At the HSE06+D3(BJ) level, TaS2 (space group P-6m2) shows a calculated VBM–CBM gap of 0.00 eV.
At the HSE06 hybrid DFT level, Y9Al3SO2 (space group P-3m1) (+0.75% uniaxial strain parallel to [0001]) shows a calculated VBM–CBM gap of 0.00 eV.
At the DD-r2SCANH level, InAl4P4As (space group I-4) (on the lattice of GaAl4P4As) shows a calculated VBM–CBM gap of 2.43 eV.
According to GGA-PBEsol, Ir3PtCu2Al10 (space group Amm2) has a calculated VBM–CBM gap of 0.00 eV.